Calculated properties

harmonic transition-state theory on r²SCAN+rVV10//rev-vdW-DF2 predicts that the elementary step N$_2$* → 2N* on Rh(211) in the presence of 9.4 NH* per nm² (surface cell area 1.07 nm²) (remark: the same calculation in rev-vdW-DF2 missed its lab check on clean surfaces' barriers; the layer rearranges into a higher form than its reference, and a lower one may exist; the barrier may be too high, as the path starts above the reactants' lowest state; the slab's lower magnetic state isn't used) has a log10 of the reverse rate constant in s⁻¹ at 300 °C, per site at unit coverages of 4.3.
harmonic transition-state theory on optB88-vdW//rev-vdW-DF2 predicts that Mo(c-CCHCHCHCH)(CO)2(NO)* → Mo(CO)2(NO)* + c-CCHCHCHCH* on Mo(321) (remark: the same calculation in rev-vdW-DF2 missed its lab check on barriers) has a log10 of the reverse rate constant in s⁻¹ at 300 °C, per site at unit coverages of -2.6.